{"formula": "baddeleyite-type HfO2", "case": "Ba–Sn complex (Ba_Hf–Sn_Hf), charge -1, spin 1/2, about C1 symmetry, nucleus: Hf with 7 O at 2.02 to 2.32 Å, 2.11 Å from the atom with the most spin", "xc": "HSE06", "remark": "the isotropic part lacks core polarization", "principal ¹⁷⁷Hf hyperfine value (smallest in size) [MHz]": -7.30, "principal ¹⁷⁷Hf hyperfine value (middle in size) [MHz]": -9.73, "principal ¹⁷⁷Hf hyperfine value (largest in size) [MHz]": -10.3}
{"formula": "HfSiO4", "sg": "I41/amd", "case": "F–N complex (F_O–N_O), charge +1, spin 1/2, about Cs symmetry, nucleus: Hf with 6 O at 2.03 to 2.23 Å, 1 N at 2.28 Å and 1 F at 2.31 Å, 2.28 Å from the atom with the most spin", "xc": "HSE06", "remark": "the isotropic part lacks core polarization", "principal ¹⁷⁷Hf hyperfine value (smallest in size) [MHz]": -15.6, "principal ¹⁷⁷Hf hyperfine value (middle in size) [MHz]": -16.0, "principal ¹⁷⁷Hf hyperfine value (largest in size) [MHz]": -18.0}